First-principles data

## amorphous InGaZnO<sub>4</sub> with a low mass density of 5.53 g cm⁻³, Ga atom (bonded to 4 O at 1.82 to 1.93 Å), defect-free, quenched sample 8
HSE06 on r²SCAN geometries results
remark: such values missed their lab check; a learned potential made the glass; the sign means little, as η is near 1
C_Q (e²qQ/h) of ⁷¹Ga: 23.5 MHz